Computed values

HSE run on NaNbO3 [Pm-3m], at 8 GPa (remark: doubtful) finished: electron effective mass m* = 0.40 m0
r²SCAN run on Pt5V3 [Cmmm] finished: calculated band gap Eg = 0.0 eV
SCAN+rVV10 run on SSe7TaW3 [P3m1], -1.5% uniaxial strain along [11-20], other dimensions held finished: DOS near EF (about ±0.4 eV) = 0.204 states/eV per atom
r²SCAN run on B2 PdAl [Pm-3m], -1% uniaxial strain along [111] finished: DOS near EF (about ±0.2 eV) = 0.298 states/eV per atom, avg. Fermi velocity vF = 11.01 10⁵ m/s, energy difference ΔE with respect to the unstrained lattice = 1.124 meV atom⁻¹, uniaxial stress (+ tensile, − compressive) = -2.587 GPa
M06-SX run on BaIrK2O4 [I-4m2], +2% biaxial strain in the (001) plane, other dimensions held finished: calculated band gap Eg = 3.0 eV
optB88-vdW run on BNiTa [Cmcm] finished: calculated band gap Eg = 0.0 eV
CHGNet 0.3.0 (machine-learned potential) run on Tl2MnFCl3 [Immm] (remark: not the ground state) finished: incompressibility = 19 GPa
TPSS run on InMn [P4/mmm] finished: DOS near EF (about ±0.2 eV) = 0.735 states/eV per atom, avg. Fermi velocity vF = 4.136 10⁵ m/s, spin polarization near the Fermi level = -31.20 %, maximum atom-resolved spin moment = 3.180 μ_B